[DFT-r2SCAN] VMo4Ge3 (space group I4/mcm), (100) surface (remark: on (100), with the saddle 0.48 eV below the gas): r2SCAN activation energy for NH3 dissociation from the gas phase = 0.00 eV
[DFT-r2SCAN] Sr-Ag-Al compound Sr2Ag2Al (space group No. 71), (110)-oriented surface (remark: on (110), N next to Sr, H to Ag and Sr): r2SCAN activation energy for NH3 dissociation from the gas phase = 0.09 eV, ΔE‡_diss(NH3*, r²SCAN) = 0.83 eV, DFT-r2SCAN transition-state energy for bond cleavage in NH3 = 0.091 eV
[DFT-r2SCAN] Ca-Co-Ga compound CaCo2Ga3 (space group No. 63), (100)-oriented surface (remark: on the CaGa side of (100), with the saddle 0.18 eV below the gas): r2SCAN activation energy for NH3 dissociation from the gas phase = 0.00 eV
[DFT-r2SCAN] La-Mn-Al compound LaMnAl11 (space group No. 12), (001)-oriented surface (remark: on the Al side of (001), with the saddle 0.05 eV below the gas): r2SCAN activation energy for NH3 dissociation from the gas phase = 0.00 eV
[DFT-r2SCAN] Ho-Zn-In compound Ho5ZnIn4 (space group No. 123), (110)-oriented surface (remark: on (110), with the saddle 0.09 eV below the gas): r2SCAN activation energy for NH3 dissociation from the gas phase = 0.00 eV
[DFT-r2SCAN] Heusler Ni2NbGa (space group Fm-3m), (110) surface (remark: on (110), with the saddle 0.45 eV below the gas): r2SCAN activation energy for NH3 dissociation from the gas phase = 0.00 eV
[DFT-r2SCAN] L21 GaNi2Sc, (110)-oriented surface (remark: on (110), with the saddle 0.15 eV below the gas): r2SCAN activation energy for NH3 dissociation from the gas phase = 0.00 eV
[DFT-r2SCAN] B2GeMo5 (space group No. 140), (001)-oriented surface (remark: on the Mo side of (001), with the saddle 0.33 eV below the gas): r2SCAN activation energy for NH3 dissociation from the gas phase = 0.00 eV
[DFT-r2SCAN] calcium tin oxide (Ca9Sn3O2) (space group No. 164), (0001)-oriented surface (remark: on (0001), with the saddle 0.40 eV below the gas): r2SCAN activation energy for NH3 dissociation from the gas phase = 0.00 eV
[DFT-r2SCAN] Th-Co-Tl compound Th2Co2Tl (space group No. 65), (010)-oriented surface (remark: on the Th side of (010), with the saddle 0.04 eV below the gas): r2SCAN activation energy for NH3 dissociation from the gas phase = 0.00 eV